DFT results

Q: What does DFT (r2SCAN) give for rhombohedral BaTiO<sub>3</sub>?
A: The Ba-projected ⟨ω<sub>ph</sub>⟩ is 119 1/cm, the Ti-projected ⟨ω<sub>ph</sub>⟩ is 310 1/cm and the O-projected ⟨ω<sub>ph</sub>⟩ is 391 1/cm.

Task: estimate the r2SCAN+rVV10 result for Rb5NaAs2 (P63/mmc) (remark: has imaginary modes; without LO-TO splitting).
Answer: highest optical phonon frequency at Γ 277 1/cm